Calculated properties

strontium platinum copper arsenide (Sr₂PtCuAs₂) (P6̄m2) by PBEsol -> E_form -0.91 eV per atom